When one impact of a neutral 50 eV Ar atom on α-cristobalite SiO2(101) with 4.9 single silanols per nm² (incident at 0° to the surface normal, trajectory 0.60 Å from H (height 0.1 Å above the top) and 1.31 Å from O (depth 0.3 Å below the top), 0 K slab) is calculated with r²SCAN molecular dynamics (remark: the total energy wasn't well conserved; one trajectory, not a mean), the max. recoil KE of any Si slab atom is 1.83 eV, the max. recoil KE of any O slab atom is 8.35 eV and the max. recoil KE of any H slab atom is 4.39 eV.